Calculated properties

| Compound | Space group | System | Theory | Remark | Result |
|---|---|---|---|---|---|
| bare Ru(0001) | - | reaction FC6H4NH2 → C6H5FN* + H* (by C-H scission), 1.01 nm² cell | rev-vdW-DF2//r²SCAN+rVV10 | not checked against measurements | reaction energy with the products still adsorbed, referenced to the separated reactants -2.61 eV |
| adsorbed MoCl5 on Mo(110) with preadsorbed NH at 5.3 per nm² | - | 1.12 nm² cell | rev-vdW-DF2 | the layer rearranges into a higher form than its reference, and a lower one may exist; an adsorbed state may be short-lived; it may split as it lands | shortest Mo_ads–Mo_surf distance 2.70 angstrom; shortest Cl-Mo distance (adsorbate Cl, surface Mo) 2.48 angstrom; longest Mo–Cl bond in the adsorbed species 2.86 angstrom |
| single N dopant replacing a host atom 4.7 Å under the Al(111) surface | - | N relaxes off the site | r²SCAN+rVV10 on rescaled rev-vdW-DF2 geometries | the same calculation in rev-vdW-DF2 missed its lab check on pure metals | substitutional impurity formation energy (μ_N set by gaseous NH3 minus 3/2 H2, μ_Al by bulk solid Al) 1.15 eV |
| β-Si3N4(0001) surface with OH and NH densities of 6.0 and 6.0 nm⁻², respectively | - | reaction O-H* + MoO2Cl2 → O-MoO2Cl* + HCl at a full inhibitor layer of bis(dimethylamino)dimethylsilane (bound by SiMe2(NMe2)2 + H* → SiC4H12N* + C2H7N; 2.0 per nm²), less one molecule per cell,, 1.50 nm² cell | HSE06-D3(BJ)//r²SCAN+rVV10 | not checked against measurements; the slab has a lower form | ΔETS (vs. separated reactants) -0.01 eV; reaction barrier from the adsorbed state 1.02 eV; reaction energy with the products still adsorbed, referenced to the separated reactants -0.78 eV; energy of the separated products relative to the separated reactants -0.26 eV |
| stepped Si(001)-(2×1) with rebonded SB steps, H-terminated except at the reaction site | - | reaction SiHCl3(g) → SiCl3* + H* (dissociative adsorption) at two neighbouring rebonded atoms at a step's foot (bare Si and bare Si), 4.73 nm² cell | RPBE//r²SCAN+rVV10 | not checked against measurements | adsorption energy before reaction (negative if bound) 0.18 eV; overall reaction energy, from the separated reactants to the product -1.96 eV |
| AlN (wurtzite), Sr content 12.5% and Ge content 12.5% of cation sites | - | stress-free, one quasi-random Al36Sr6Ge6N48 cell | r²SCAN+rVV10 | - | mean Z*⊥(N), perpendicular to c -2.62 e; Z*33(N), mean, with axis 3 along c -2.70 e |
| Rh | Fm-3m | interstitial He at the coherent twin boundary on (111) | PBEsol on r²SCAN geometries | not checked against measurements | ΔE_seg, most favourable site in the fault, negative values favouring segregation -0.123 eV |
| In2O3 in the amorphous phase | - | O atom (neighbours In at 2.23 Å (which has 6 O), In at 2.24 Å (6 O), In at 2.25 Å (6 O)), defect-free, quenched sample 4, 1 eV broadening, energy scale calibrated to ZnO's measured peak | r²SCAN with a full core hole | not checked against measurements; a learned potential made the glass | O K-edge XAS peak cross-section (1st of 4 peaks) 1.14 Mb; maximum cross-section σ_max of O K-edge absorption peak 2 of 4 0.75 Mb; O K-edge XAS peak height (absolute cross section, 3rd of 4 peaks) 0.78 Mb; σ_abs at the 4th of 4 O K-edge maxima 0.36 Mb |
| the gas-phase dissociation MoFCl⁺ → MoF⁺ + Cl | - | - | ωB97M-V//ωB97X-D3(BJ) | not checked against measurements | dissociation energy (T = 0 K) 3.21 eV |
| In-Ga-Zn oxide (amorphous, 4:1:1 metal atomic ratio) | - | In atom (bonded to 6 O; to 5 O without the defect; 2.76 Å from the defect) at interstitial H (charge -1; as a hydroxyl; nearest metals Ga at 2.4 Å, In at 2.6 Å, In at 2.7 Å, In at 2.8 Å and In at 3.2 Å) | LAK on r²SCAN geometries | such values missed their lab check, which had only other elements; a learned potential made the glass; metals trap two of the electrons, and in HSE06 such forms are almost never as stable as charge +1; includes a lasting rearrangement of the glass | ¹¹⁵In NQCC (C_Q) -290 MHz |
| electron-induced loss of a singly charged oxygen cation from gas-phase RuO3 leaving neutral RuO2 and 2 free electrons | - | - | B2GP-PLYP-D3(BJ)//ωB97X-D3(BJ) | not checked against measurements | thermodynamic threshold (T = 0 K) 18.45 eV |
| a free-standing (0001) film of 3 cation layers cut from wurtzite (P63mc) AlN | - | bare, faces named by its polarization as cut | r²SCAN+rVV10 | not checked against measurements; the film left that phase as it relaxed, and what it became depends on the search | excess normal force per unit width per face along the 3.10 Å cell edge (positive in tension) -8.30 N/m; half the slab's total excess 2D stress perpendicular to the 3.10 Å lattice vector (tensile positive) -8.30 N/m; magnitude of the shear component of the excess stress per face along the 3.10 Å axis 0.00 N/m |